Simulation summary

crystal & space group & theory & calculated band gap [eV] \\
\hline
NaLuTe$_2$ & #166 & an optimally tuned hybrid with spin-orbit coupling & 2.09 \\